HSE06 run on Na₃AgF₃Br (Pm-3m) finished: average electron effective mass = 0.48 m0